Simulation summary

1. W substituting for Si at the coincidence interface of tetragonal WSi2(110) with Ti-terminated TiN(111), one antisite atom per 0.71 nm², matched at 4:9 surface cells, rotated by 0.2°, TiN strained by 1.2% and 0.4%: r²SCAN (remark: not checked against measurements; an idealized interface, with no sites tried inside the TiN; the conductor would break within itself first) free-surface segregation energy from a substitutional site in bulk WSi2 (negative if bound) (antisite atom on the TiN fracture surface) 0.24 eV